| Formula | Functional | Remark | Density [g/cm^3] | Young's modulus E [GPa] | Average cation coordination number | Mean bond distance [Å] | per-atom formation energy [eV per atom] |
|---|---|---|---|---|---|---|---|
| Al2O3–TiO2–HfO2–Y2O3 glass (21.4 mol% Al2O3, 39 mol% TiO2, 31.2 mol% HfO2, 8.4 mol% Y2O3) | r²SCAN+rVV10 | a learned potential made the glass | 5.412 | 143 | 5.63 | 2.011 | -3.46 |